Calculated properties

Compound & System & Method & d(Si–N) of the new bond in the product [Å] \\
\hline
(0001)-oriented beta-Si3N4 with surface concentrations of 6.0 NH2/nm2 and 6.0 NH/nm2 & reaction N-Si(SiCl3)Cl2* + NH2 → N-Si(SiCl3)Cl(NH2)* + Cl (ligand's substitution by a radical; following N-H* + Si2Cl6 → N-Si(SiCl3)Cl2* + HCl; the grafted Si is bonded to one NH of the surface; SiCl3 = trichlorosilyl), periodic cell with a 1.50 nm² cross section & r2SCAN+rVV10 & 1.70 \\